SevenNet-0 (machine-learned potential) predicts that Cd3 Mg1 Se1 Te3 [#156] has a minimum optical phonon frequency ω_min at the Γ point (imaginary modes negative) of 23.84 1/cm. DFT (r2SCAN) gives the (100) face of Ta1 Ti3 W4 [#35] (4.7 Å thick film) a vacuum work function of 3.7 eV. rev-vdW-DF2 predicts that the (010) face of Na2 Pt1 S2 [#71] (9.9 Å thick film) (remark: doubtful: it includes the strain energy of another functional's geometry) has a surface energy per unit area of 0.6 J/m^2. DFT (PBEsol) gives a Li atom occupying a Pd lattice site (site 2 of 2) in Pd3 W1 [#139] (x_Li = 16.7%) a density of electronic states g(E) within roughly 0.4 eV on either side of the Fermi level of 0.732 states/eV per atom. DFT (PBEsol) gives Al1 Mn1 Si1 [#107] a lattice parameter a of 3.000 Å, a unit cell dimension c of 7.936 Å, a ρ_calc of 5.115 g/cm³, an avg. NN distance rNN of 2.432 Å and a minimum atomic pair distance r_min of 2.399 Å. MS-B86bl gives the (110) surface of Sr2OTe [Cmcm] (16.2 Å film) a valence band maximum below the vacuum level of 4.2 eV. DFT (PBEsol) gives a Ta atom occupying a W lattice site (site 1 of 2) in Mn3 O6 W1 [#148] (1 out of 4) (remark: not the ground state; doubtful: two programs disagree under PBEsol) an optical reflectance for 589 nm light of 15.29 %, an imaginary refractive index (589 nm) of 0.641 and an imaginary refractive index (193 nm) of 1.347. hybrid DFT (HSE06) gives ordered Si₁.₅Ge₀.₅C [#8] a theoretical VBM–CBM gap of 0.0 eV. HISS+SOC gives the (010) face of In1 Pt2 Sb1 Sr1 [#11] (4.5 Å thick film) (remark: doubtful: it includes the strain energy of another functional's geometry) a surface energy per unit area of 0.7 J/m^2. DFT (PBEsol) gives the (100) face of Co1 Si1 Zr1 [#62] (12.8 Å thick film) a vacuum work function of 4.8 eV. r2SCAN+SOC gives C2 N2 Ta1 Zr3 [#166] a density of electronic states g(E) within roughly 0.4 eV on either side of the Fermi level of 0.290 states/eV per atom. r2SCAN+SOC gives the (101) face of La4 Sc1 [#139] (10.7 Å thick film) a density of electronic states g(E) within roughly 0.2 eV on either side of the Fermi level of 1.610 states/eV per atom. DFT (r2SCAN) predicts that the (001) surface of Ni4Al [I4/m] (3.5 Å film) has a density of electronic states g(E) within roughly 0.2 eV on either side of the Fermi level of 1.417 states/eV per atom. hybrid DFT (HSE06) predicts that the (110) face of Ca3 Rh1 Sn3 [#12] (8.4 Å thick film) has a vacuum work function of 2.5 eV. SOGGA11 predicts that a Mo atom occupying a Co lattice site in Co1 Hf1 Si1 [#62] (1 out of 8) has a substitutional energy of 1.2 eV. DFT (r2SCAN) predicts that the (112̄0) face of Ni1 Pt3 [#166] (5.4 Å thick film) has a vacuum work function of 5.2 eV. r2SCAN+rVV10 predicts that the (101̄1) face of Nb₇Fe₆ mu phase (4.2 Å thick film) (remark: doubtful: it includes the strain energy of another functional's geometry) has a surface energy per unit area of 2.9 J/m^2. DFT (PBEsol) predicts that Ba1 Pd2 Sn2 [#129] has a density of electronic states g(E) within roughly 0.2 eV on either side of the Fermi level of 0.558 states/eV per atom. HSE12s gives the (110) face of Ag2 Al2 Sr1 [#129] (4.4 Å thick film) (remark: doubtful: it includes the strain energy of another functional's geometry) a surface energy per unit area of 0.8 J/m^2. hybrid DFT (HSE06) predicts that a Zn atom occupying a Cd lattice site in Cd1 Hg2 Mg1 Te4 [#160] (1 out of 4) (remark: doubtful: it includes the strain energy of another functional's geometry) has a substitutional energy of 0.0 eV. DFT (r2SCAN) gives the (110) surface of TiV2Mo [Fm-3m] (8.6 Å film) an avg. NN distance rNN of 2.536 Å, a separation of the film's two opposite outermost atomic planes of 6.665 Å and a minimum atomic pair distance r_min of 2.485 Å. PBEsol+SOC gives the (110) face of Cu1 Fe2 Ni3 [#123] (3.5 Å thick film) a density of electronic states g(E) within roughly 0.2 eV on either side of the Fermi level of 1.168 states/eV per atom, a largest atomic spin magnetic moment of 3.043 μ_B and a highest atom-resolved orbital moment mL in absolute value of 0.072 μ_B. SOGGA predicts that the (100) face of Co1 Mn1 Zn2 [#139] (7.3 Å thick film) has a density of electronic states g(E) within roughly 0.2 eV on either side of the Fermi level of 0.477 states/eV per atom, a spin polarisation near the Fermi level of -32.26 % and a largest atomic spin magnetic moment of 3.696 μ_B. DFT (r2SCAN) gives neutral antisite Ga on the Pd sublattice (site 1 of 5) in Ga1 Pd12 Sb3 [#123] (supercell of 32 atoms) a mean outward displacement of first-shell atoms from the defect site of -0.067 Å and a max. displacement of host atoms of 0.115 Å.